Simulation summary

CGa$_{2}$Mo$_{2}$ (space group P6$_{3}$/mmc) by r²SCAN => magnitude of the Ga quadrupole coupling constant 59.7 MHz, highest ν$_{NQR}$(Ga) 29.9 MHz, carbon electric field gradient (V$_{zz}$) 0.04 ×10²¹ V/m²